Computed values

Within ωB97M-V/SMD//B3LYP-D4, the attack of OH⁻, accompanied by N(CH₃)₄⁺, that cleaves the Ge–Si bond of GeH(OH)₂-SiH₃ (a molecular model of SiGe) in water (extra explicit H2O: 3, etchant: 1 mol/L, preassociated, mechanism: associative) (remark: this method missed its lab check) is found to have an electronic energy of the product complex relative to the isolated reactants of -77.9 kJ/mol. the aqueous In(OH)₂(H₂O)-SbH₂ + H₃PO₄ reaction (In–Sb cleavage, InSb cluster model) (3 additional explicit waters, etchant concentration 1 mol/L, via initial coordination of the entering group to the metal) was studied in ωB97M-V/SMD//B3LYP-D4 (remark: this method missed its lab check; includes the metal's uptake of water; the metal may hold too few waters), where its electronic energy of the product complex relative to the isolated reactants equals -78.8 kJ/mol.